Simulation summary

K2ZnGeO4 [I-4], on the lattice of K2CdGeO4 | HSE06+BSE | n_BSE(589 nm): 1.853
AsSeCl [P21/m, no. 11] | rVV10 (remark: without LO-TO splitting) | highest Γ-point phonon frequency: 251 cm⁻¹
ZrTiHfS6 [Cm, no. 8] | r2SCAN+D3(BJ) | average volume per atom: 21 Å^3/atom
Zr3NbN2 [Amm2, no. 38] | HSE (remark: doubtful: it includes the strain energy of another functional's geometry) | E_form: -1.2 eV atom⁻¹
Bi2OTe2 [C2/m] | DD-r2SCANH | calculated lowest direct band-gap energy E_dir: 0.856 eV
Ti3Sn [P4/mmm, no. 123] | LDA (VWN) | calculated band-gap energy: 0.0 eV
BaSrIr2Ge6 [Amm2, no. 38] | HSE | transverse sound velocity v_t of the polycrystalline aggregate: 2.418 km s⁻¹ | θ_D from the mean sound velocity: 292.3 K
RuCo2Ag [P3m1, no. 156], at 9 GPa | DFT-LDA | calculated band-gap energy: 0.0 eV
HfIn2Tl [I-4m2] | GGA-PBEsol | N(E) within ~0.2 eV of E_F: 0.361 states/eV per atom | average v_F: 6.822 10⁵ m/s | modulus of rigidity (Hill average): 41.15 GPa | Hill Young's modulus E_H: 105.8 GPa | c11: 121.3 GPa | c12: 77.95 GPa
Y2In2Se3S3 [Cm, no. 8] | BEEF-vdW | m_e*: 0.21 m_0
LaIrSn3 [I4mm, no. 107] | HSE | N(E) within ~0.2 eV of E_F: 0.259 states/eV per atom | modulus of rigidity (Hill average): 31.20 GPa | Hill Young's modulus E_H: 83.78 GPa | c11: 153.4 GPa | c12: 46.53 GPa | c13: 63.91 GPa
Cd2Mg3ZnS6 [P1, no. 1] | r²SCAN | static k value: 7